DFT results

BaSrHfZrO6 (P21) (at 300 K) was studied in DFT-r2SCAN, where its cutoff frequency for 50% of the phonon heat transport in 100 nm grains equals 129 cm⁻¹ and its cutoff frequency for 90% of the phonon heat transport in 100 nm grains equals 352 cm⁻¹.
Within DFT-r2SCAN, tetragonal CaSe2 (#140) (calculated at 300 K) is found to have a cutoff frequency for 50% of the phonon heat transport in 100 nm grains of 71 cm⁻¹ and a cutoff frequency for 90% of the phonon heat transport in 100 nm grains of 139 cm⁻¹.
Within DFT-r2SCAN, cubic Cr4MnCuS8 (#216) (calculated at 300 K) is found to have a cutoff frequency for 50% of the phonon heat transport in 100 nm grains of 75 cm⁻¹ and a cutoff frequency for 90% of the phonon heat transport in 100 nm grains of 167 cm⁻¹.
BaSiAs2 (I-42d) (at 300 K) was studied in r²SCAN+rVV10, where its cutoff frequency for 50% of the phonon heat transport in 100 nm grains equals 63 cm⁻¹ and its cutoff frequency for 90% of the phonon heat transport in 100 nm grains equals 155 cm⁻¹.